First-principles data

compound & case & functional & remark & result \\
\hline
zinc blende BeO & cell relaxed to zero stress & r²SCAN+rVV10 & - & mean qB(Be) 1.75 e; mean qB(O) -1.75 e \\
reaction Ta((CH3)3CN)(N(CH3)2)3(NH3)* → Ta((CH3)3CN)(HN(CH3)2)(N(CH3)2)2(NH2)* on N-terminated ε-TaN(10-11) & - & harmonic transition-state theory on rev-vdW-DF2 & this method missed its lab check on barriers; a pose with a barely broken bond is lower; further bonds break past the saddle & log10(k1/s⁻¹), forward step, T = 200 °C 4.8; log10(k1/s⁻¹), forward step, T = 300 °C 6.4; log10(k1/s⁻¹), forward step, T = 400 °C 7.6 \\
pristine GaAs(110) & band of the symmetric Mo-O stretch of O bonded to Ga and Mo (one mode per cell) at the reacting site after the step MoO2Cl2 → MoO2Cl* + Cl*, cell area 1.4 nm² & PBEsol & the product may have lower forms & wave number (harmonic) 865 cm⁻¹ \\
a-InGaZnO (In:Ga:Zn = 3:2:1) & Ga atom (bonded to 4 O at 1.83 to 1.87 Å), sample 6, generated by quenching, no defect introduced & HSE06 on r²SCAN geometries & such values missed their lab check; a learned potential made the glass & ⁷¹Ga quadrupolar coupling constant C_Q -13.1 MHz \\